First-principles data

When gaseous Y(iPr)Cl2 (name: dichloro(isopropyl)yttrium) is calculated with G0W0@ωB97X-D3(BJ)//ωB97X-D3(BJ) (remark: not checked against measurements), the binding energy of occupied level 13 (counted from the highest, with levels of like energy grouped) is 23.1 eV, the binding energy of occupied level 14 (counted from the highest, with levels of like energy grouped) is 23.5 eV, the binding energy of occupied level 15 (counted from the highest, with levels of like energy grouped) is 25.1 eV and the binding energy of occupied level 16 (counted from the highest, with levels of like energy grouped) is 33.0 eV.
We ran rev-vdW-DF2 on the reaction Ir(CH2CHCHCH2)Cp(g) + CH3OH(g) → Ir(s) + 9/2 C2H2(g) + CO(g) + 3 H2(g) (remark: this method missed its lab check, putting depositions too far uphill) and found that its electronic reaction energy is 10.44 eV, its reaction free energy with each gas at 1 bar (200 °C) is 4.76 eV, its reaction free energy with each gas at 1 bar (300 °C) is 3.79 eV and its reaction free energy with each gas at 1 bar (400 °C) is 2.81 eV.
We ran r²SCAN-D4//ωB97X-D3(BJ) on the reactant complex of the gas-phase insertion WH2Cp2 + GeH2 → WH(GeH3)Cp2 (singlet state) (remark: not checked against measurements) and found that its enthalpy at 298 K relative to the separated reactants is -102.3 kJ/mol.
We ran r²SCAN+rVV10 on the reaction Ga(C2H5)3(g) → Ga(C2H5)2* + C2H5* (dissociative adsorption) at the two atoms of one dimer (bare As and bare As) on clean AlAs(001)-c(4×4)β (the dimer is the middle one of its block, 1.28 nm² cell) (remark: not checked against measurements) and found that its adsorption energy before reaction (negative if bound) is -0.82 eV and its reaction energy (from the separated reactants to the product, at the best site found) is -1.67 eV.
We ran r²SCAN with semicore states on an In atom (bonded to 6 O at 2.10 to 2.25 Å) in amorphous ternary oxide containing indium and gallium in a mole ratio of 1 to 1 (quenched sample no. 7, free of defects) (remark: such values missed their lab check, which had only other elements; a learned potential made the glass) and found that its quadrupole coupling C_Q of ¹¹⁵In is 66 MHz.
We ran r²SCAN+rVV10//rev-vdW-DF2 on AlCl3 adsorbed on Al-terminated θ-CuAl2(001) precovered with 1.1 iPr-amd per nm² (1.83 nm² cell, iPr-amd: N,N'-diisopropylacetamidinate) (remark: the same calculation in rev-vdW-DF2 missed its lab check on clean surfaces; the clean surface's cell may differ in width) and found that its change in adsorption energy from the clean surface (positive if weaker) is -0.28 eV.
We ran r²SCAN+rVV10 on RP-phase Ba4Ti3O10 ((001) film, biaxial ε = +2%, Fmm2 structure, a and b (a ≤ b) along the ideal RP cell) (remark: this method missed its lab check; r2SCAN+rVV10 missed a lab check of how strain shifts anatase's soft mode) and found that its soft-mode frequency along a is 156 cm-1, its soft-mode frequency along b is 156 cm-1, its soft-mode frequency along c is 179 cm-1, its soft-mode share of the ionic permittivity along a is 0.26, its soft-mode share of the ionic permittivity along b is 0.26 and its soft-mode share of the ionic permittivity along c is 0.22.
We ran ωB97M-V/SMD//B3LYP-D4 on aqueous-phase Ge-O bond scission by HF in the SiGe oxide model cluster Ge(OH)3-OSiH3 (no further explicit solvent waters, etchant at 1 M, associative pathway) (remark: this method missed its lab check) and found that its Gibbs energy barrier at 25 °C (largest rise from the reactants or any minimum reached first) is 82.1 kJ/mol, its log10 of the Eyring rate per bond in s⁻¹ (25 °C, 1 mol/L of etchant) is -1.6 and its log10 of the second-order Eyring rate constant per bond in L mol⁻¹ s⁻¹ (25 °C, dilute limit) is 0.5.
When the product complex of the gas-phase ligand exchange Ni(Me-amd)2 + AlH3 → NiH(Me-amd) + AlH2(Me-amd) (singlet; Me-amd: N,N'-dimethylacetamidinate) is calculated with ωB97X-D3(BJ) (remark: spin-contaminated), the Al-N distance (bond that the reaction forms) is 1.91 Å and the Al-N Mayer bond order (bond that the reaction forms) is 0.76.
We ran rev-vdW-DF2 on a 5-atom W cluster on the bare m-ZrO2(-111) surface (lowest-energy geometry found, no chemical reaction with the support) (remark: the same calculation in r2SCAN+rVV10 missed its lab check; rests on an intact structure that is metastable against reacting with the surface) and found that its binding energy per atom against isolated adatoms (positive if bound) is 2.85 eV, its energy to detach one atom as an isolated adatom is 3.80 eV, its energy per atom relative to the bulk metal is 2.79 eV, its binding energy per atom against free atoms (positive if bound) is 5.95 eV and its energy to split into adsorbed clusters of 3 and 2 atoms is 4.64 eV.
When a C atom (in a molecule with no bond to the surface; bonded to 3 C and Ru; one of 2 alike) of intact adsorbed Ru(EtCp)2 on amorphous HfO2 with 6.7 OH per nm² (coverage 0.84 per nm²) is calculated with r²SCAN ΔSCF on r²SCAN+rVV10 geometries (remark: its lab check passed, but had no case like this; one small patch, and a learned potential made the glass), the core-level C 1s binding energy (from the vacuum level of the adsorbate-free surface, calibrated to one measured line) is 289.29 eV.
When OH on clean TaC(100) (coverage 0.78 × 10¹⁴ cm⁻², molecular state) is calculated with r²SCAN+rVV10, the deformation energy of the surface is 0.85 eV, the deformation energy of the adsorbate is 0.01 eV, the interaction energy of the deformed adsorbate and surface is -4.98 eV, the nonlocal dispersion term of the adsorption energy is -0.08 eV, the zero-point energy change on adsorption is 0.11 eV and the highest harmonic wavenumber of the adsorbate is 3864 cm-1.
We ran DFT-r2SCAN on AlAs (F-43m) with Te on 6.25% of the As sites (1.4×10²¹ cm⁻³) (periodic array of neutral dopants, at the undoped r2SCAN lattice, site symmetry -43m) (remark: not checked against measurements) and found that its mean nearest-neighbor distance of Te is 2.692 Å, its displacement of Te from the lattice site is 0.00 Å and its mean nearest-neighbor distance of the replaced atom in the undoped host is 2.459 Å.
When the splitting of surface-bound SiHBr into surface-bound SiBr and one hydrogen adatom on the molybdenum/silicon-terminated (110) face of tetragonal MoSi2 is calculated with harmonic transition-state theory on optB88-vdW//rev-vdW-DF2 (remark: the same calculation in rev-vdW-DF2 missed its lab check on barriers; only an estimate, as no saddle converged), the log10 of the forward rate constant in s⁻¹ (200 °C) is 9.3, the log10 of the forward rate constant in s⁻¹ (300 °C) is 9.9, the log10 of the forward rate constant in s⁻¹ (400 °C) is 10.4 and the log10 of the backward rate constant in s⁻¹ (300 °C, per site at unit coverages) is 8.4.
We ran DFT-r2SCAN on SiGe (F-43m) at a substitutional Mn doping level of 7.3×10²⁰ cm⁻³ (Ge-site dopant fraction x = 3.12%) (periodically doped ordered alloy, neutral impurities, r2SCAN cell parameters from before doping, excluding SOC) (remark: not checked against measurements; its carriers are neither clearly free nor bound) and found that its shift on doping of the lowest level into which the conduction band edge splits (minority spin) is -0.065 eV, its spectral weight of the lowest level into which the conduction band edge splits (minority spin) is 78 %, its shift on doping of the second-lowest level into which the conduction band edge splits (minority spin) is 0.527 eV and its spectral weight of the second-lowest level into which the conduction band edge splits (minority spin) is 10 %.
When the point defect Cl_{C} in 3C-SiC [F-43m] (total spin moment of 0 μB in the +3 charge state and 1 μB in the +2 charge state) is calculated with DFT-HSE06 (remark: such barriers missed their lab check, and real ones can be far lower), the Marcus capture barrier (electron capture at charge +3) is 0.84 eV.